Calculated properties

- SrCaNiP<sub>2</sub>O<sub>8</sub>(0 0 1) surface (No. 2), Ni-terminated, with O beneath: r2SCAN+U local magnetic moment of the topmost Ni atoms 1.66 μB
- CoSr<sub>2</sub>N<sub>2</sub>(0 0 1) surface (No. 139), Sr-terminated, with N beneath: DFT (r2SCAN) local magnetic moment of the topmost Co atoms 2.06 μB
- vanadium(III) oxychloride (VOCl) (No. 59), (0 0 1) surface, Cl-terminated, with V beneath: r2SCAN+U+rVV10 local magnetic moment of the topmost V atoms 1.51 μB
- Sc3Co2Ge3 (Cmcm), (100) surface, ending in Sc3Co2Ge3 over Sc3Co2Ge3: DFT (r2SCAN) local magnetic moment of the topmost Co atoms 1.63 μB
- Au<sub>2</sub>CuF<sub>8</sub>(0 1 1) surface (No. 14), F-terminated, with F, Au and F beneath: DFT (r2SCAN) local magnetic moment of the topmost Cu atoms 0.76 μB
- TiCrIn<sub>2</sub>F<sub>8</sub>(0 1 0) surface (No. 2), terminated by half a plane of In, with 2 F beneath: r2SCAN+U+rVV10 local magnetic moment of the topmost Cr atoms 2.39 μB, local magnetic moment of the topmost Ti atoms 0.69 μB
- CmPt<sub>2</sub>(3 1 1) surface (No. 227), terminated by half a plane of Pt, with Cm beneath: DFT (r2SCAN) magnetization integrated over the sphere around each uppermost Cm atom 6.86 μB
- stannite-type FeCu<sub>2</sub>GeSe<sub>4</sub>(0 0 1) surface, terminated by half a plane of Cu, with 2 Se beneath: DFT (r2SCAN) local magnetic moment of the topmost Fe atoms 3.31 μB